DFT results

| formula | symmetry | system | functional | remark | result |
|---|---|---|---|---|---|
| WZ AlAs | - | point defect $\mathrm{Vac_{As}}$, Δμ at the growth limit of lowest defect ΔH$_f$ | r2SCAN with HSE06 band edges | further charges may be stable | energy of defect formation with the Fermi level at the gap centre 3.28 eV |
| MgCuP | Pnma, No. 62 | point defect $\mathrm{Vac_{Mg}}$, Δμ at the growth limit of lowest defect ΔH$_f$ | r2SCAN with HSE06 band edges | - | energy of formation for net charge 0 with the electron chemical potential at the VBM 0.88 eV; energy of formation for net charge -1 with the electron chemical potential at the VBM 0.89 eV; energy of formation for net charge -2 with the electron chemical potential at the VBM 0.94 eV |
| MgNiCo$_5$O$_{12}$ | P1, No. 1 | - | r2SCAN+U+rVV10 | - | lattice strain on going from bulk to free-standing monolayer 0.0 %; layer-to-layer distance in the crystal 9.20 Å; minimum interatomic separation between neighbouring layers 2.93 Å |
| KPt$_2$S$_3$ | R$\bar{3}$m, No. 166 | (0001)-oriented surface, terminated by K over 3 S, from the bulk band edges | DFT-r2SCAN | - | IP 3.33 eV |